Simulation summary

HfTaC2 (space group R-3m) | r2SCAN meta-GGA | intrinsic resistivity at 300 K: 16 uOhm cm
HfZrC (space group #216) | r2SCAN meta-GGA | intrinsic resistivity at 300 K: 24 uOhm cm